First-principles data

| formula | symmetry | system | functional | remark | site spin magnetisation (Voronoi-cell integration) [electrons] |
|---|---|---|---|---|---|
| monoclinic HfO2 | P21/c | S on O's site next to a vacancy of O, charge -1, spin 1/2, on the O site with 3 Hf at a mean 2.08 Å and the O site with 3 Hf at a mean 2.08 Å, about C1 symmetry, nucleus: Hf with 6 O at 2.03 to 2.30 Å and 1 S at 3.32 Å, 3.87 Å from the atom with the most spin | PBEsol on HSE06 geometries | this charge is never the stable one | -0.003 |